DFT results

crystal	space group	case	theory	result
trigonal Ta₃TiV₂C₆	P3m1	neutral v_Ta center (site 3 of 3), 48-atom host supercell	MS0	DOS near E_F (about ±0.4 eV) 0.325 states/eV per atom
tetragonal La₂Pd₂O₅	P4₂/m	(110) facet, thickness t = 9.4 Å	r2SCAN meta-GGA	calculated band gap 1.14 eV